{"compound": "Ni3Cl5Br", "space_group": "#8", "method": "vdW-DF2", "largest atomic spin magnetic moment [Bohr magnetons]": 1.475}
{"compound": "TaNb3As2P2", "space_group": "#25", "system": "silicon-on-arsenic substitution (next to 4 Nb and 2 Ta), 25% Si", "method": "DFT-PBEsol", "lattice parameter a [angstrom]": 3.355, "lattice parameter b [angstrom]": 3.394, "c [angstrom]": 11.42, "average bond length at the dopant site (6 nearest neighbors) [angstrom]": 2.572, "ΔV_atom/V_atom [%]": -0.425}
{"compound": "Ge3Si3N8", "space_group": "#174", "system": "carbon-on-nitrogen substitution (next to 3 Ge), 1 in 16", "method": "optB86b-vdW", "total magnetization of the cell [Bohr magnetons]": 1, "largest atomic spin magnetic moment [Bohr magnetons]": 0.370}
{"compound": "Be4Se3S", "space_group": "#215", "method": "PET-OMAD-S (machine-learned potential)", "highest Γ-point phonon frequency of the simulation cell [1/cm]": 613.6, "formation energy referenced to the F-43m phases of BeSe and BeS [meV per atom]": 10.80}
{"compound": "MoWS2Se2", "system": "sheet", "method": "DFT-PBE", "remark": "doubtful", "valence band maximum below the vacuum level [eV]": 5.89}
{"compound": "InGaN2", "space_group": "Pmc21", "system": "(010) surface, 17.5 Å film", "method": "DFT-PBEsol", "valence band maximum below the vacuum level [eV]": 5.17}
{"compound": "Sb2SeTe2", "system": "2D sheet, under +0.75% of biaxial strain in its plane", "method": "DFT-PBEsol", "remark": "doubtful", "valence band maximum below the vacuum level [eV]": 5.52}
{"compound": "Ga2TeSe", "space_group": "#160", "system": "2D sheet, 1 layer", "method": "DFT (LDA)", "remark": "doubtful", "valence band maximum below the vacuum level [eV]": 5.25}
{"compound": "InGa2AlP4", "space_group": "#160", "system": "neutral aluminum-on-gallium antisite (site 3 of 4), 48-atom cell", "method": "DFT (r2SCAN)", "calculated largest gap near EF [eV]": 1.338, "calculated electronic gap between occupied and empty levels [eV]": 1.338}
{"compound": "silver nitrite", "space_group": "#44", "system": "2D sheet, 1 layer", "method": "r²SCAN+D3(BJ)", "mean nearest-neighbour (NN) spacing [angstrom]": 1.469, "height difference Δz between the highest and lowest atoms [angstrom]": 2.136, "lattice parameter a [angstrom]": 3.089, "lattice parameter b [angstrom]": 4.870}
{"compound": "dimolybdenum carbide (010) surface", "space_group": "#60", "system": "12.1 Å film", "method": "revPBE", "density of states within about 0.2 eV of the Fermi energy [states/eV per atom]": 0.656}
{"compound": "TiMoAl6 (010) surface", "space_group": "#12", "system": "7.6 Å film", "method": "DFT-PBE", "mean nearest-neighbour (NN) spacing [angstrom]": 2.664, "vertical distance between the film's topmost and bottommost nuclei [angstrom]": 5.824, "smallest interatomic separation [angstrom]": 2.561}
{"compound": "rock-salt ZrN", "space_group": "Fm-3m", "system": "C substituting for N, 12.5% C", "method": "DFT-PBE", "density of states within about 0.4 eV of the Fermi energy [states/eV per atom]": 0.317}
{"compound": "HfTiN", "space_group": "Cmmm", "system": "(010) surface, 14.9 Å film", "method": "PET-MAD-S 1.6 (machine-learned potential)", "surface energy [J m-2]": 2.72}
{"compound": "alpha-zirconium (0001) surface", "space_group": "#194", "system": "12.8 Å film", "method": "MACE-MPA-0 (machine-learned potential)", "surface energy [J m-2]": 1.46, "measured": "Zr (α (hcp), P63/mmc): mean surface energy 1.9 J/m²"}
{"compound": "BaPbTiSnO6", "space_group": "#216", "method": "DFT-PBE", "CBM effective mass [m_0]": 0.45}
{"compound": "cubic RbBH4", "space_group": "F-43m", "system": "(001) surface, 7.0 Å film", "method": "DFT-PBEsol", "surface energy [J m-2]": 0.12}
{"compound": "fcc copper", "system": "neutral vacancy, 27-atom cell", "method": "PBE+D3(BJ)", "density of states within about 0.4 eV of the Fermi energy [states/eV per atom]": 0.267}
{"compound": "GaAlSb2", "space_group": "#8", "method": "MACE-MPA-0 (machine-learned potential)", "remark": "doubtful: it relaxed to a cell whose proportions differ from the given one's by over 8%", "average volume per atom [Å3/atom]": 24.1}
{"compound": "MoCo2B4 (100) surface", "space_group": "#71", "system": "7.6 Å film", "method": "revPBE", "remark": "doubtful: it includes the strain energy of another functional's geometry", "surface energy [J m-2]": 2.84}
{"compound": "CoPtSi2", "space_group": "#26", "method": "DFT-PBEsol", "average volume per atom [Å3/atom]": 13.1}
{"compound": "Ti2CTe2", "space_group": "I4/mmm", "system": "sheet, 3 layers", "method": "DFT (LDA)", "density of states within about 0.2 eV of the Fermi energy [states/eV per atom]": 0.792}
{"compound": "Ge2Si3", "space_group": "C2/m", "system": "Sb substituting for Ge (next to 4 Ge), 1 in 12", "method": "MACE-MPA-0 (machine-learned potential)", "substitutional energy [eV]": 0.59}
{"compound": "ZnSiPAs", "space_group": "#160", "method": "DFT-PBE", "formation energy from the elements [eV atom⁻¹]": 0.03}
{"compound": "zinc silicon nitride", "space_group": "#156", "system": "neutral silicon interstitial, under -0.75% of biaxial strain in the (0001) plane (on the ordered crystal's own axes), 36-atom cell", "method": "DFT-PBEsol", "largest atomic shift in the host crystal [angstrom]": 1.757}
{"compound": "Li3Al2", "space_group": "#166", "method": "SCAN", "density of states within about 0.4 eV of the Fermi energy [states/eV per atom]": 0.179}
{"compound": "HfZrSe4 (100) surface", "space_group": "#119", "system": "7.9 Å film", "method": "DFT-PBE", "calculated Eg [eV]": 0.42}
{"compound": "gallium(II) sulfide", "space_group": "#166", "system": "2D sheet, 2 layers", "method": "PBE+D4", "electron affinity χ [eV]": 3.94}
{"compound": "Ga4Al2SbAs5", "space_group": "#156", "system": "beryllium-on-aluminum substitution (site 2 of 2), 25% Be", "method": "SCAN", "calculated electronic gap between occupied and empty levels [eV]": 0.000}
{"compound": "Cu5PdP2As2", "space_group": "#42", "method": "DFT-PBE", "formation energy from the elements [eV atom⁻¹]": 0.15}
{"compound": "PbSiGe2 (010) surface", "space_group": "#8", "system": "4.2 Å film", "method": "DFT (LDA)", "valence band maximum below the vacuum level [eV]": 4.79}
{"compound": "SnSiGe2O8", "space_group": "#2", "method": "SevenNet-0 (machine-learned potential)", "average volume per atom [Å3/atom]": 10.0}